Computed values

crystal & symmetry & system & theory & remark & effective mass of electrons [mₑ] \\
\hline
LiNbIrGa & F-43m & - & DFT (r2SCAN) & - & 0.30 \\
mercury monoxide (HgO) & P3221 & biaxial ε∥ = -1.5%, (10-10) plane & r2SCAN-L & - & 2.00 \\
C2H7N3O2 & P-1 & biaxial ε∥ = +1.2%, (010) plane & rVV10 & - & 3.36 \\
TiMnO4 & P21/c & biaxial ε∥ = +1%, (001) plane & DFT (r2SCAN) & - & 0.62 \\
MgMnSe2 & P-4m2 & - & HSE12 & - & 0.18 \\
C18H10Cl2O2S2 & P-1 & external pressure of 3 GPa & r2SCAN+D3(BJ) & doubtful & 4.51 \\
KAg3CdC6N6 & P312 & (0001) in-plane biaxial strain of +1.5%, no out-of-plane cell relaxation & DFT (r2SCAN) & - & 0.60 \\
SrB2PtO6 & R-3 & (0001) in-plane biaxial strain of -3.6%, no out-of-plane cell relaxation & mBJ & - & 1.98 \\
Mg3Y2LuN3O3 & C2/m & - & r2SCAN+D3(BJ) & - & 0.28 \\
Rb2SiH6 & Fm-3m & - & DFT (PBEsol) & - & 0.43 \\
BAlN2 & Pca21 & -3% biaxial strain in the (001) plane & DFT (r2SCAN) & - & 0.52 \\
alpha-Bi2SeO5 & - & - & r2SCAN+D3(BJ) & doubtful & 0.75 \\
Ba4Sr3MgSn4 & Pm & - & MGGAC & - & 0.27 \\
Cs2K2HgSb2 & R-3m & - & hybrid DFT (HSE06) & - & 0.28 \\
Cd2Sc3AlO8 & R-3m & - & DFT (r2SCAN) & - & 0.36 \\
LiLa2TaO6 & P21/c & at 12 GPa & vdW-DF-C09 & - & 1.71 \\
magnesium metaborate (MgB2O4) & I4/m & - & mTASK & - & 0.58 \\
ordered Al0.5Ga0.5Te & Cm & biaxial ε∥ = -3%, (001) plane & TM & doubtful & 0.29 \\
TiSi3O8 & P2/m & (001) in-plane biaxial strain of +1.5%, no out-of-plane cell relaxation & optB88-vdW & - & 1.09 \\
InGa5Al2P2As6 & Fmm2 & -3% biaxial strain in the (001) plane & DFT (PBEsol) & doubtful & 0.07 \\
K2CdSnI6 & R3 & biaxial ε∥ = -2%, (0001) plane & DFT (r2SCAN) & - & 0.36 \\
carbon dioxide (CO2) & P42/mnm & - & PBEsol+D3 & - & 1.67 \\
C8H16N2O8S2 & P-1 & at 6 GPa & r2SCAN+D3(BJ) & doubtful: the cell isn't fully relaxed & 3.78 \\
Mg2AlTaO6 & R3 & - & DFT (PBEsol) & doubtful & 2.39 \\